First-principles data

PET-OMat-S (machine-learned potential) run on ordered Rb0.5K0.5Br0.5I0.5 (P4/mmm), (110) surface plane, film 7.1 angstroms in thickness finished: surface energy σ = 0.08 J/m2
MS2 run on CsCl-type GaCo, (110) surface plane, film 16.3 angstroms in thickness (remark: doubtful: it includes the strain energy of another functional's geometry) finished: surface energy σ = 1.79 J/m2
DFT-PBE run on FeCo4 (I4/mmm), (110) surface plane, film 5.3 angstroms in thickness finished: surface energy σ = 2.47 J/m2
PET-OMat-S (machine-learned potential) run on AuCu3O2 (R-3m), (0001) surface, 5.8 Å film finished: surface energy σ = 0.48 J/m2
DFT-PBEsol run on TiAgAl2 (P4/mmm), (110) surface plane, film 10.2 angstroms in thickness finished: surface energy σ = 1.52 J/m2
DFT (LDA) run on orthorhombic perovskite MgGeO3, (001) surface plane, film 5.0 angstroms in thickness finished: surface energy σ = 1.58 J/m2
revPBE+D3(BJ) run on Na2Te (Fm-3m), (110) surface plane, film 15.5 angstroms in thickness (remark: doubtful: it includes the strain energy of another functional's geometry) finished: surface energy σ = 0.47 J/m2
MACE-MPA-0 (machine-learned potential) run on RhNiAl2 (P4/mmm), (110) surface, 10.4 Å film finished: surface energy σ = 1.62 J/m2
DFT (LDA) run on TlSbPBr (R3m), (11-20) surface, 6.0 Å film (remark: doubtful: it includes the strain energy of another functional's geometry) finished: surface energy σ = 0.38 J/m2
DFT-PBE run on W3GeSi5 (Fmm2), (010) surface, 6.9 Å film finished: surface energy σ = 2.29 J/m2
DFT (LDA) run on YNiC2 (Amm2), (010) surface plane, film 6.7 angstroms in thickness (remark: doubtful: it includes the strain energy of another functional's geometry) finished: surface energy σ = 2.60 J/m2
DFT-r2SCAN run on Cs2AgF4 (I4/mmm), (001) surface plane, film 22.2 angstroms in thickness (remark: doubtful: it includes the strain energy of another functional's geometry) finished: surface energy σ = 0.11 J/m2
DFT-PBE run on PtNi4Al5 (P4/mmm), (110) surface, 4.1 Å film (remark: doubtful: it includes the strain energy of another functional's geometry) finished: surface energy σ = 1.65 J/m2
DFT-PBE run on ordered W0.5Mo0.5N (P3m1), (11-20) surface plane, film 8.7 angstroms in thickness (remark: doubtful: it includes the strain energy of another functional's geometry) finished: surface energy σ = 1.28 J/m2
SevenNet-0 (machine-learned potential) run on MoGeO4 (Cmmm), (010) surface plane, film 10.1 angstroms in thickness (remark: not the ground state) finished: surface energy σ = 0.72 J/m2
DFT (LDA) run on ZnTiMoO6 (Cm), (010) surface plane, film 5.5 angstroms in thickness finished: surface energy σ = 0.82 J/m2